DFT results

DFT (r2SCAN) predicts that tetragonal Sr$_2$MgAu$_4$Zn$_3$ (space group P-4m2, no. 115) has a Sr 4d contribution to N(E$_F$) in states per eV per Sr atom of 0.55, an Au 5d contribution to N(E$_F$) in states per eV per Au atom of 0.051 and a Zn 3d contribution to N(E$_F$) in states per eV per Zn atom of 0.005.
DFT (r2SCAN) predicts that orthorhombic VCo$_2$Pt$_2$ (space group Cmcm, no. 63) has a V 3d contribution to N(E$_F$) in states per eV per V atom of 1.06, a Co 3d contribution to N(E$_F$) in states per eV per Co atom of 0.62 and a Pt 5d contribution to N(E$_F$) in states per eV per Pt atom of 0.24.
DFT (r2SCAN) gives orthorhombic LaRh$_3$Sb (space group Cmcm, no. 63) a La 5d contribution to N(E$_F$) in states per eV per La atom of 0.35, a La 4f contribution to N(E$_F$) in states per eV per La atom of 0.070, a Rh 4d contribution to N(E$_F$) in states per eV per Rh atom of 0.62, a Sb 5s contribution to N(E$_F$) in states per eV per Sb atom of 0.053 and a Sb 5p contribution to N(E$_F$) in states per eV per Sb atom of 0.26.
DFT (r2SCAN) predicts that hexagonal Sr$_2$Si (space group P6$_3$/mmc, no. 194) has a Sr 4d contribution to N(E$_F$) in states per eV per Sr atom of 0.047 and a Si 3p contribution to N(E$_F$) in states per eV per Si atom of 0.018.
DFT (r2SCAN) predicts that Y2Sc3 (space group I4/mmm) has an Y 4d contribution to N(E$_F$) in states per eV per Y atom of 0.91 and a Sc 3d contribution to N(E$_F$) in states per eV per Sc atom of 0.67.
DFT (r2SCAN) predicts that triclinic ZnGa$_2$Al$_3$ (space group P-1, no. 2) has a Zn 3d contribution to N(E$_F$) in states per eV per Zn atom of 0.014, a Ga 4s contribution to N(E$_F$) in states per eV per Ga atom of 0.12, a Ga 4p contribution to N(E$_F$) in states per eV per Ga atom of 0.26 and an Al 3p contribution to N(E$_F$) in states per eV per Al atom of 0.24.
DFT (r2SCAN) predicts that La2RuIr3P4 (space group P-4m2) has a La 5d contribution to N(E$_F$) in states per eV per La atom of 0.53, a La 4f contribution to N(E$_F$) in states per eV per La atom of 0.088, a Ru 4d contribution to N(E$_F$) in states per eV per Ru atom of 0.53, an Ir 5d contribution to N(E$_F$) in states per eV per Ir atom of 0.27 and a P 3p contribution to N(E$_F$) in states per eV per P atom of 0.21.
DFT (r2SCAN) gives orthorhombic Hf$_5$Sb$_3$ (space group Pnma, no. 62) a Hf 5d contribution to N(E$_F$) in states per eV per Hf atom of 0.84, a Sb 5s contribution to N(E$_F$) in states per eV per Sb atom of 0.012 and a Sb 5p contribution to N(E$_F$) in states per eV per Sb atom of 0.13.
DFT (r2SCAN) predicts that trigonal Nb$_2$Ru$_4$Zn$_3$ (space group P-3m1, no. 164) has a Nb 4d contribution to N(E$_F$) in states per eV per Nb atom of 0.29, a Ru 4d contribution to N(E$_F$) in states per eV per Ru atom of 0.40 and a Zn 3d contribution to N(E$_F$) in states per eV per Zn atom of 0.014.
DFT (r2SCAN) predicts that tetragonal BiSc$_2$O$_2$ (space group I4/mmm, no. 139) has a Bi 6s contribution to N(E$_F$) in states per eV per Bi atom of 0.017, a Bi 6p contribution to N(E$_F$) in states per eV per Bi atom of 0.34, a Sc 3d contribution to N(E$_F$) in states per eV per Sc atom of 0.071 and an O 2p contribution to N(E$_F$) in states per eV per O atom of 0.009.
DFT (r2SCAN) gives tetragonal Pd$_5$AgSi (space group P4/mmm, no. 123) a Pd 4d contribution to N(E$_F$) in states per eV per Pd atom of 0.25, an Ag 4d contribution to N(E$_F$) in states per eV per Ag atom of 0.12 and a Si 3p contribution to N(E$_F$) in states per eV per Si atom of 0.31.
DFT (r2SCAN) predicts that orthorhombic Pd$_{14}$ZnAs (space group Amm2, no. 38) has a Pd 4d contribution to N(E$_F$) in states per eV per Pd atom of 1.06, a Zn 3d contribution to N(E$_F$) in states per eV per Zn atom of 0.010, an As 4s contribution to N(E$_F$) in states per eV per As atom of 0.085 and an As 4p contribution to N(E$_F$) in states per eV per As atom of 0.28.
DFT (r2SCAN) gives hexagonal CaLaMg$_{14}$ (space group P-6m2, no. 187) a Ca 3d contribution to N(E$_F$) in states per eV per Ca atom of 0.54, a La 5d contribution to N(E$_F$) in states per eV per La atom of 1.18 and a La 4f contribution to N(E$_F$) in states per eV per La atom of 0.080.
DFT (r2SCAN) predicts that monoclinic Sc$_4$GaAsTe$_2$ (space group P2/m, no. 10) has a Te 5p contribution to N(E$_F$) in states per eV per Te atom of 0.063.
r2SCAN+rVV10 predicts that cubic La$_6$FeBi$_2$ (space group Fm-3m, no. 225) has a La 5d contribution to N(E$_F$) in states per eV per La atom of 0.65, a La 4f contribution to N(E$_F$) in states per eV per La atom of 0.085, a Fe 3d contribution to N(E$_F$) in states per eV per Fe atom of 0.20, a Bi 6s contribution to N(E$_F$) in states per eV per Bi atom of 0.009 and a Bi 6p contribution to N(E$_F$) in states per eV per Bi atom of 0.089.
DFT (r2SCAN) predicts that rhombohedral Gd$_2$AuAl$_6$Si$_4$ (space group R-3m, no. 166) has a Gd 5d contribution to N(E$_F$) in states per eV per Gd atom of 0.59, a Gd 4f contribution to N(E$_F$) in states per eV per Gd atom of 0.044, an Au 5d contribution to N(E$_F$) in states per eV per Au atom of 0.026, an Al 3p contribution to N(E$_F$) in states per eV per Al atom of 0.13 and a Si 3p contribution to N(E$_F$) in states per eV per Si atom of 0.12.